compound	case	theory	in-plane ⟨Y_2D⟩ [N/m]
BP	freestanding sheet	PBE+D3	131.3
SnS2	freestanding sheet	r²SCAN	74.42
BiSbI6	freestanding sheet	LDA	15.05
In2Ga4Se3Te2S	freestanding sheet	PET-OMat-S (machine-learned potential)	53.96